Within OFR2, Cu3Au-type PdCu$_{3}$ is found to have a formation enthalpy of -0.09 eV per atom.